compound & symmetry & method & r2SCAN band gap with spin-orbit coupling [eV] \\
\hline
C$_{14}$H$_{12}$CdN$_8$S$_2$ & C2/c, no. 15 & r2SCAN+SOC & 3.78 \\
C16H38I2N4O2 & P-1 & r2SCAN+SOC & 3.75 \\
LaInO$_3$ & P6$_3$cm, no. 185 & r2SCAN+SOC & 2.70 \\
Na6CdO4 & P42/nmc & r2SCAN+SOC & 1.92 \\
NaPbYCl6 & P-31c & r2SCAN+SOC & 3.58 \\
C$_{20}$H$_{15}$NO$_3$ & P$\bar{1}$, no. 2 & r2SCAN+SOC & 2.14 \\
Ca$_2$ZrTiO$_6$ & P2$_1$/c, no. 14 & r2SCAN+SOC & 3.43 \\
PbTh(AsO$_4$)$_2$ & C2/m, no. 12 & r2SCAN+SOC & 4.24 \\
trigonal Ge$_4$Sb$_2$Te$_7$ & - & r2SCAN+SOC & 0.07 \\
Cs2Nb3O5Cl7 & C2/c & r2SCAN+SOC & 2.83 \\
NaTl$_2$RhF$_6$ & Fm$\bar{3}$m, no. 225 & r2SCAN+SOC & 2.24 \\
LaCuSeS & P2$_1$/c, no. 14 & r2SCAN+SOC & 1.09 \\
Na$_2$ZrCl$_6$ & R$\bar{3}$, no. 148 & r2SCAN+SOC & 4.01 \\
ScOF & Pnma, no. 62 & r2SCAN+SOC & 5.50 \\
C$_{18}$H$_{42}$O$_2$OsP$_2$ & P$\bar{1}$, no. 2 & r2SCAN+SOC & 2.28 \\
AlBr3·6H2O & R-3c & r2SCAN+SOC & 4.80 \\
CaYAgTeSe$_2$ & Cmcm, no. 63 & r2SCAN+SOC & 1.15 \\
Cs$_2$BeS$_2$ & P2$_1$/c, no. 14 & r2SCAN+SOC & 3.38 \\
Ca$_3$GeBr$_2$ & Immm, no. 71 & r2SCAN+SOC & 0.31 \\
LiSrCuO$_2$ & P2/c, no. 13 & r2SCAN+SOC & 2.50 \\
TlSb3S5 & P21/c & r2SCAN+SOC & 1.68 \\
CsPbScF$_6$ & P312, no. 149 & r2SCAN+SOC & 4.88 \\
K$_2$AuH$_5$ & I4mm, no. 107 & r2SCAN+SOC & 1.89 \\
CuSc5Te8 & F-43m & r2SCAN+SOC & 0.53 \\
BaCuSbTe$_3$ & P2$_1$/m, no. 11 & r2SCAN+SOC & 0.42 \\
CaMg$_2$(SO$_4$)$_3$ & P6$_3$/m, no. 176 & r2SCAN+SOC & 6.62 \\
CdGa$_2$TeSe$_3$ & P1, no. 1 & r2SCAN+SOC & 1.66 \\
LaAlF6 & R-3m & r2SCAN+SOC & 5.79 \\
C$_{13}$H$_9$NO$_3$ & P$\bar{1}$, no. 2 & r2SCAN+SOC & 2.54 \\
Cs$_4$K$_3$NaF$_8$ & R$\bar{3}$m, no. 166 & r2SCAN+SOC & 6.36 \\
YAgTe$_2$ & P$\bar{4}$2$_1$m, no. 113 & r2SCAN+SOC & 1.06 \\
monoclinic Na2PdPtO4 & P2/m, #10 & r2SCAN+SOC & 1.26 \\